Calculated properties

At the transition-state theory on HSE06-D3(BJ)//r2SCAN+rVV10 level, the reaction O-H* + Si2Cl6 → O-Si(SiCl3)Cl2* + HCl (first ligand exchange; SiCl3 = trichlorosilyl) on hydroxylated MgO(111), with 13.1 bridging OH per nm² (lateral cell size 0.91 nm²) (remark: r2SCAN+rVV10 missed its lab check on barriers) shows a log10 of the rate of crossing the barrier in s⁻¹ (from the gas at 1 Torr, per free site, 400 °C) of 1.0, a log10 of the rate constant of crossing the barrier in s⁻¹ (from the start of the path, 100 °C) of 6.1, a log10 of the rate constant of crossing the barrier in s⁻¹ (from the start of the path, 200 °C) of 7.3, a log10 of the rate constant of crossing the barrier in s⁻¹ (from the start of the path, 300 °C) of 8.1 and a log10 of the rate constant of crossing the barrier in s⁻¹ (from the start of the path, 400 °C) of 8.7.
At the PBE0-D3(BJ)//ωB97X-D3(BJ) level, the pre-reactive complex for the protonolysis reaction WBr5 + H2O2 → W(OOH)Br4 + HBr in the gas phase (doublet) (remark: not checked against measurements; strong spin-orbit coupling is left out) shows an enthalpy at 298 K relative to the separated reactants of -54.6 kJ/mol.
At the RPBE//r2SCAN+rVV10 level, the reaction Sb(CH3)3(g) → Sb(CH3)2* + CH3* (dissociative adsorption) at neighbouring atoms of two dimers in one row (bare Si and bare Si) on otherwise H-passivated Si(001)-2×1 surface (lateral cell area of 2.36 nm²) (remark: not checked against measurements) shows an adsorption energy before reaction (negative if bound) of -0.69 eV and a reaction energy (from the separated reactants to the product) of -2.14 eV.
According to rev-vdW-DF2, Ti(CH3)Cp adsorbed on Si/Ti-terminated Ti5Si3(0001) (remark: the program warned about an electronic state) has a net Bader charge on the adsorbate of -0.57 e, a work function change on adsorption (one adsorbate per 1.44 nm²) of -0.54 eV and a highest harmonic wavenumber of the adsorbate of 3101 cm-1.